According to PBEsol, NbCu7 (Fm-3m, no. 225) has a lowest optical phonon frequency at Γ (imaginary shown as negative) of 62.99 cm-1.
According to MACE-MPA-0+D3(BJ) (machine-learned potential), CuS2TaO7 (Cmcm, no. 63) has a lowest optical phonon frequency at Γ (imaginary shown as negative) of -97.12 cm-1.
According to vdW-DF-cx, Pb2CdO2I2 (C2/m) has a lowest optical phonon frequency at Γ (imaginary shown as negative) of 53.17 cm-1.
According to PBEsol, BaRh3Cd2 (P6/mmm, no. 191) has a lowest optical phonon frequency at Γ (imaginary shown as negative) of -60.93 cm-1.
At the MACE-MPA-0 (machine-learned potential) level, ScHfLuTi5 (Amm2) shows a lowest optical phonon frequency at Γ (imaginary shown as negative) of 61.40 cm-1.
At the PET-OMat-S (machine-learned potential) level, Sr2IrNi (R3m, no. 160) shows a lowest optical phonon frequency at Γ (imaginary shown as negative) of 76.75 cm-1.
According to SevenNet-0 (machine-learned potential), BaAl2SnO6 (P4/mmm) has a lowest optical phonon frequency at Γ (imaginary shown as negative) of -80.48 cm-1.
At the PBEsol level, NaPbCoH6 (F-43m, no. 216) shows a lowest optical phonon frequency at Γ (imaginary shown as negative) of 88.00 cm-1.